Calculated properties

| Formula | Symmetry | Method | Remark | Result |
|---|---|---|---|---|
| SrSnBr4 | P4/nmm | r2SCAN+rVV10 | doubtful: it includes the strain energy of another functional's geometry | E_f -1.69 eV atom⁻¹ |
| NbAlB4 | Pmmm | r2SCAN+rVV10 | - | calculated electronic band gap 0.00 eV |